otherwise bare Ge(001)-(2×1), reaction SiH2Cl* → SiH2* + Cl* (decomposition of an adsorbed fragment; the group's Cl moves to a surface Ge atom that is bonded to its site, and its Si atom bonds to a surface Ge atom that is bonded to its site) at neighbouring atoms of two dimers in one row (Ge-SiH2Cl and Ge-Cl), cell cross-section 2.56 nm² parallel to the surface by r2SCAN+rVV10 → d(Cl–Ge) at the TS (bond formed) 2.40 Å, d(Si–Ge) at the TS (bond formed) 2.60 Å, d(Si–Cl) at the TS (bond cleaved) 2.40 Å, lower bound on the imaginary frequency of the transition state 81 1/cm